Crystal  System  Method  Calculated direct band gap [eV]
ScSb3Se4Te2  isolated sheet, in-plane uniaxial ε = +3%, ⊥ shortest lattice translation, other dimensions kept constant  HSE06 hybrid DFT  1.706